Computed values

formula; symmetry; system; method; remark; result
FePtNi2; Pmmm, no. 47; +1.2% biaxial strain in the (001) plane; DFT (LDA); -; "density of states within about 0.2 eV of the Fermi energy 1.239 states/eV per atom; average band velocity magnitude at EF 2.446 10⁵ m/s; degree of spin polarisation around EF -45.33 %; largest single-site spin moment (m_max) 2.670 μ_B; strain energy 3.924 meV atom⁻¹; avg. in-plane stress (+ = tension) 4.452 GPa"
2H-gold; -; -; optB88-vdW; doubtful; "density of states within about 0.2 eV of the Fermi energy 0.298 states/eV per atom; total energy with respect to the face-centered cubic phase 7.97 meV atom⁻¹"
platinum monogermanide; F-43m, no. 216; -; DFT (PBE); -; "density of states within about 0.2 eV of the Fermi energy 0.439 states/eV per atom; average band velocity magnitude at EF 9.142 10⁵ m/s"
Pt2GeSi; P2_1/m, no. 11; -; r2SCAN+rVV10; -; density of states within about 0.2 eV of the Fermi energy 0.237 states/eV per atom
SnGe3; P3m1; +0.8% biaxial strain in the (0001) plane; DFT (PBEsol); -; "density of states within about 0.2 eV of the Fermi energy 0.086 states/eV per atom; strain energy 1.288 meV atom⁻¹; avg. in-plane stress (+ = tension) 1.088 GPa"
ZrTi2NiSi4; Pm; -; DFT (PBEsol); -; density of states within about 0.2 eV of the Fermi energy 0.574 states/eV per atom
VMo2N3; R32; -; AM05; -; density of states within about 0.2 eV of the Fermi energy 0.533 states/eV per atom
SnTe2; -; sheet; DFT (PBE); -; "density of states within about 0.2 eV of the Fermi energy 0.506 states/eV per atom; average in-plane Young's modulus of the sheet 17.56 N/m"
WCS; C2/m; at 7.5 GPa; DFT (r2SCAN); -; density of states within about 0.2 eV of the Fermi energy 0.357 states/eV per atom
TaWSe2Te2; P3m1, no. 156; -; DFT (PBE); -; density of states within about 0.2 eV of the Fermi energy 0.520 states/eV per atom
Zr4CN2; I4/mmm; -; DFT (LDA); -; density of states within about 0.2 eV of the Fermi energy 0.498 states/eV per atom
Pd; Fm-3m; -; RPBE+SOC; -; "density of states within about 0.2 eV of the Fermi energy 2.040 states/eV per atom; average band velocity magnitude at EF 2.886 10⁵ m/s"
dhcp aluminum; P6_3/mmc, no. 194; -; DFT (LDA); -; density of states within about 0.2 eV of the Fermi energy 0.414 states/eV per atom
B31 nickel monosilicide; -; at 6 GPa; MS2; -; density of states within about 0.2 eV of the Fermi energy 0.251 states/eV per atom
rock-salt niobium monocarbide; Fm-3m, no. 225; -; rev-vdW-DF2; -; "density of states within about 0.2 eV of the Fermi energy 0.370 states/eV per atom; average band velocity magnitude at EF 8.024 10⁵ m/s"
VWSe4; -; two-dimensional structure; WC; -; "density of states within about 0.2 eV of the Fermi energy 0.563 states/eV per atom; degree of spin polarisation around EF -7.58 %; largest single-site spin moment (m_max) 0.453 μ_B"